Calculated properties

vacuum-separated ZrO2 (111) slab containing 5 cation planes and constructed from the non-centrosymmetric orthorhombic structure (space group Pca2_1), c as the polar axis, uptake of 3 HCl per surface in a 46 Å² cell by PBEsol on r2SCAN+rVV10 geometries (remark: not checked against measurements) => relative energy of the parent bulk polymorph, referenced to bulk monoclinic P21/c 52.3 meV per cation
slab model of the tetragonal Hf0.5Zr0.5O2 (001) surface (P42/nmc, free-standing, 6 cation layers), indices in the a, b, c = 3.6, 3.6, 5.2 Å setting, Hf/Zr alternating plane by plane, after adsorption of 1 NH3 per side per 26 Å² cell by PBEsol on r2SCAN+rVV10 geometries (remark: not checked against measurements) => relative energy of the parent bulk polymorph, referenced to bulk monoclinic P21/c 106.7 meV per cation
vacuum-separated HfO2 (001) slab containing 7 cation planes and constructed from the non-centrosymmetric orthorhombic structure (space group Pca2_1), polar along c, both faces bare and identified by their as-cleaved polarity by one-shot HSE06 on r2SCAN+rVV10 orbitals and geometries (remark: not checked against measurements) => relative energy of the parent bulk polymorph, referenced to bulk monoclinic P21/c 71.9 meV per cation